Simulation summary

1. hydroxylated tetragonal SrTiO3(001), SrO-ended, with 3.3 OH that bridge two Sr and 3.3 lattice OH per nm², etch step *Sr + *OH + HF(g) + H2O(g) → *Sr-F + H2O(g) + H2O(g) (HF turning OH into H2O, with H2O as the proton's relay, with its F going to Sr), 1.21 nm² supercell: r²SCAN+rVV10 (remark: the saddle covers only a later part of the step; the saddle may be that of another motion; the surface is metastable, as it has a lower form) interatomic Sr-F distance in the activated complex (bond made by the reaction) 3.47 Å, O-H distance at the transition state (a bond that the reaction forms, shorter of two) 0.98 Å, O-H distance at the transition state (a bond that the reaction forms, longer of two) 1.02 Å, interatomic F-H distance in the activated complex (bond cleaved by the reaction) 1.75 Å, interatomic O-H distance in the activated complex (bond cleaved by the reaction) 2.72 Å, O-Sr interatomic distance at the saddle point, shorter of two bonds the reaction breaks 2.62 Å